Computed values

harmonic transition-state theory on RPBE//rev-vdW-DF2 run on the reaction BF2* → BF* + F* on Mo(110) finished: log10 of the forward rate constant in s⁻¹ (200 °C) = 8.4, log10 of the forward rate constant in s⁻¹ (300 °C) = 9.1, log10 of the forward rate constant in s⁻¹ (400 °C) = 9.6, log10 of the backward rate constant in s⁻¹ (300 °C, per site at unit coverages) = 5.5
harmonic transition-state theory on RPBE//rev-vdW-DF2 run on the reaction RuO(tmm)* → Ru(tmm)* + O* on Ru(10-11), tmm: trimethylenemethane finished: log10 of the forward rate constant in s⁻¹ (200 °C) = 7.4, log10 of the forward rate constant in s⁻¹ (300 °C) = 8.3, log10 of the forward rate constant in s⁻¹ (400 °C) = 9.0, log10 of the backward rate constant in s⁻¹ (300 °C, per site at unit coverages) = 6.6